First-principles data

[BEEF-vdW] Pt₃TeS₅ (space group Cm, no. 8) (remark: doubtful: it relaxed to a cell whose proportions differ from the given one's by over 8%): cell volume per atom = 23 Å³ per atom